{"compound": "amorphous 1:1:4 indium-gallium-zinc oxide", "system": "O atom (bonded to 1 In and 3 Zn; 3.11 Å from the defect) at interstitial H (charge -1; as H on metal; nearest metals Zn at 1.6 Å, Ga at 2.2 Å, Ga at 2.6 Å, Ga at 3.0 Å and Zn at 3.1 Å)", "method": "HSE06 on r2SCAN geometries", "remark": "such values missed their lab check; a learned potential made the glass; usually not the lowest form at this charge; includes a lasting rearrangement of the glass", "¹⁷O quadrupolar coupling constant C_Q [MHz]": -3.84}